Simulation summary

the gas-phase ligand exchange PtH3F3 + AlH3 → PtH4F2 + AlH2F was studied in ωB97X-D3(BJ), where its length of the new aluminum–fluorine bond in the second reaction product equals 1.66 Å, its Mayer bond order of the new Al-F bond in the second product equals 1.08 and its Hirshfeld (stockholder) charge on the second product's Al atom equals 0.61 e.

Within DD-r2SCAN, Zn hopping between interstitial positions in BN (F-43m, cubic) (path: the lowest for long-range travel, charge 0) (remark: not checked against measurements) is found to have a barrier height for migration of 4.14 eV, a ΔV_m (> 0 if the migration barrier rises under compression) of -1.8 Å3, a biaxial strain sensitivity of the activation energy for migration, (001) plane, tension positive, signed minimum over orientations of -2 meV/%, a rate of change of the diffusion barrier with equibiaxial tensile strain in the (001) plane, highest value over orientations of 116 meV/%, a min. dE_m/dε over orientations (uniaxial stress ∥ [110], tensile ε > 0) of -134 meV/% and a highest change in migration barrier per unit tensile strain over all orientations, uniaxial stress along [110] of 237 meV/%.

Within DFT-r2SCAN, the N–Ca complex (NO–CaHf) in monoclinic HfO2 (net charge +3, at the O lattice position having 3 Hf atoms 2.04 to 2.14 Å away) is found to have a Bader charge on a single Hf atom at 4.4 Å from the defect centre of 2.63 e and a Bader charge on a single O atom at 4.7 Å from the defect centre of -1.32 e.

the reaction (CH3)3CNH2* → (CH3)3CNH* + H* on Mo(110) precovered with 10.7 O per nm² (1.12 nm² cell) was studied in rev-vdW-DF2 (remark: this method missed its lab check on clean surfaces' barriers; the layer has a lower arrangement that the search missed; the barrier may be too high, as the path starts above the reactants' lowest state; the layer rearranges into a higher form than its reference, and a lower one may exist; any barrier to entering the layer is left out), where its energy of the activated complex relative to the reactant in the gas phase equals -0.08 eV.

Within DFT-HSE06, the Sc–C complex (ScHf–CO) in ordered Hf0.5Zr0.5O2 (Pc, monoclinic) (ordered phase of the alloy, minimum-energy defect configuration at each q) (remark: the spin is unsure; its two charges lie on unlike sites or axes; not checked against measurements) is found to have a trap level E_t − E_v (−/+) of 3.26 eV, a pressure coefficient of the (+1/-1) charge transition level with respect to the valence band edge of 11 meV/GPa and a pressure coefficient of E_C − ε(+1/-1) of 0 meV/GPa.

Within r2SCAN on r2SCAN+rVV10 geometries, a surface W atom (bonded to H and 10 W, and to C of the adsorbate; level with the adsorbate-free surface's top heavy atom; one of 2 alike) beside the adsorbed product of the step Et* → CH2=CH2* + H* (earlier: Et is adsorbed alone) on adsorbate-free W(110) (surface concentration Γ = 0.88 nm⁻²) (remark: the product may have lower forms) is found to have an initial-state Bader charge of W (no core hole) of 0.14 e, a final-state Bader charge of W, including the core-hole charge of -0.43 e and an initial-state ΔBE(W 4f7/2) range across like atoms (max − min) of 0.08 eV.

Within DFT-r2SCAN, an O vacancy in the near-interface region of SiO2 on polar-face Al0.25Ga0.75N (5.9 Å into the amorphous SiO2 from interface 1, the metal face, (0001), of Al0.25Ga0.75N against SiO2, total charge 0, reaction: among the atoms of Si-Si + H2, a step that breaks H-H and forms Si-H and Si-H) (remark: one path at one site in one model; may include a change elsewhere in the stack; not checked against measurements) is found to have an E_FS relative to neutral site + H2(g) of -2.69 eV.

1L GaInTe3 (α-In2Se3 prototype, bottom→top Te-Ga-Te-In-Te) (initialized polar with the tetrahedrally coordinated metal underneath the octahedrally coordinated one, then relaxed) was studied in PBEsol with spin-orbit coupling (remark: not checked against measurements; rough, as the gap is nearly or fully closed), where its VBM at Γ relative to the vacuum level above equals -5.097 eV and its energy of the conduction band bottom at the zone centre with the top-side vacuum level set to zero equals -5.041 eV.